First-principles data

Compound, Case, Method, Remark, E_ads of the molecule (negative = bound) [eV]
Mo(110) (clean surface), "MoO2Cl2 adsorbed on a full inhibitor layer of methanesulfonic acid (bound by MeSO3H → CH3SO3* + ½ H2; 5.9 per nm²), 1.54 nm² cell", optB88-vdW//r²SCAN+rVV10, not checked against measurements, -0.96
W(110) (clean surface), "bis(cyclopentadienyl)dihydridomolybdenum adsorbed on a full inhibitor layer of acetic acid (bound by AcOH → C2H3O2* + ½ H2; 7.4 per nm²), 1.48 nm² cell", r²SCAN+rVV10, not checked against measurements, -0.51
"methylated amorphous SiO₂ as a model for SiOCH, with 2.8 Si–CH₃ nm⁻² and 1.4 OH nm⁻²", "p-toluidine adsorbed, 1.45 nm² cell", optB88-vdW//r²SCAN+rVV10, not checked against measurements; one patch of a glass that a learned potential made; the slab may have a lower form, -1.27
amorphous Al₂O₃ with no terminating surface groups, "bis(ethylcyclopentadienyl)ruthenium adsorbed, 1.11 nm² cell", ωB97M-V//r²SCAN+rVV10, not checked against measurements; includes a rearrangement of the surface; one patch of a glass that a learned potential made, -1.75
bare (100) face of TiN, "bis(tert-butylimido)bis(dimethylamido)molybdenum adsorbed on a full inhibitor layer of butanethiol (bound by BuSH → C4H9S* + ½ H2; 5.6 per nm²), less one molecule per cell,, 1.78 nm² cell", r²SCAN+rVV10, not checked against measurements; its electronic state is in doubt; the reference layer relaxed to a lower form, -0.72
amorphous Si₃N₄ with 4.3 NH₂ and 4.3 NH per 100 Å² of surface, "MoO2Cl2 adsorbed on a full inhibitor layer of trichloro(propyl)silane (bound by Si(nPr)Cl3 + H* → SiC3H7Cl2* + HCl; 2.6 per nm²), less one molecule per cell,, 1.16 nm² cell", rev-vdW-DF2//r²SCAN+rVV10, not checked against measurements; one patch of a glass that a learned potential made; the slab has a lower form, -0.48
amorphous HfO2 with 6.7 OH per nm², "H2O adsorbed on a full inhibitor layer of methanesulfonic acid (bound by MeSO3H + OH* → CH3SO3* + H2O; 4.2 per nm²), 1.19 nm² cell", optB88-vdW//r²SCAN+rVV10, r2SCAN+rVV10 missed its lab check on layers' densities and losses; one patch of a glass that a learned potential made, -0.89
bare Ru(0001), "tetrakis(ethylmethylamido)hafnium adsorbed on a full inhibitor layer of pyridine (bound by pyridine → pyridine*; 2.5 per nm²), less one molecule per cell,, 1.57 nm² cell", r²SCAN+rVV10, not checked against measurements, -1.41